## a 4-atom Nb cluster on bare θ-TaN(0001), ending in Ta, lowest form found, unreacted with the surface
r2SCAN+rVV10 results
remark: this method missed its lab check; the program warned about an electronic state; the slab's magnetism may be an artefact
binding energy per atom against isolated adatoms (positive if bound): 0.34 eV
energy to detach one atom as an isolated adatom: 0.65 eV
energy per atom relative to the bulk metal: 0.28 eV
binding energy per atom against free atoms (positive if bound): 6.48 eV
energy to split into adsorbed clusters of 2 and 2 atoms: 0.35 eV

## Nb_4 cluster on the bare TiN(111) surface with Ti as the outermost layer, lowest-energy geometry found, no chemical reaction with the support
r2SCAN+rVV10 results
remark: this method missed its lab check; the program warned about an electronic state; the slab's magnetism may be an artefact
binding energy per atom against isolated adatoms (positive if bound): 0.57 eV
energy to detach one atom as an isolated adatom: 0.97 eV